DFT results

| Compound | Symmetry | Functional | Formation energy per atom [eV/atom] | observed |
|---|---|---|---|---|
| orthorhombic LaLuSeS2 | Cmc2_1, No. 36 | r²SCAN+rVV10 | -2.41 | - |
| tetragonal Bi2CuO2Br3 | P-4, No. 81 | vdW-DF3-opt2 | -0.98 | - |
| orthorhombic Na2SiO3 | Cmc2_1, No. 36 | HSE06 | -2.43 | formation enthalpy -1554.9 kJ/mol (298 K) |
| orthorhombic ClF5 | Cmc2_1, No. 36 | r2SCAN | -0.67 | - |
| cubic Eu2Nb2O7 | Fd-3m, No. 227 | r2SCAN | -3.17 | - |
| BaV2F6 | P63/mcm | r2SCAN | -3.41 | - |
| monoclinic OsO2 | C2/m, No. 12 | PBEsol | -0.96 | OsO2 (P42/mnm): formation enthalpy -70.4 kcal/mol (298 K) |
| tetragonal Hf2ON2 | I-42d, No. 122 | r²SCAN+rVV10 | -2.36 | - |
| orthorhombic Na3AlP2 | Ibam, No. 72 | vdW-DF3-opt2 | -0.54 | - |
| cubic NaLiAlSb | F-43m, No. 216 | HSE06 | -0.14 | - |
| GdCu2I5 | C2/c | r2SCAN | -0.89 | - |
| hexagonal ScIr3B2 | P6/mmm, No. 191 | PBE | -0.61 | - |
| NaCu3HfSe4 | P-43m | r2SCAN | -0.79 | - |
| trigonal Be4UN4 | P-3m1, No. 164 | r2SCAN | -1.00 | - |
| rhombohedral WO3 | R3c, No. 161 | r2SCAN | -2.30 | WO3 (monoclinic, P21/c): formation enthalpy -842.7 kJ/mol, or -2.184 eV/atom (298 K) |
| hexagonal ordered Mg0.625Hg0.375 | P6_3/mcm, No. 193 | r2SCAN | -0.23 | formation enthalpy -217 kJ/mol for Mg5Hg3 (298 K, Knudsen effusion mass spectrometry) |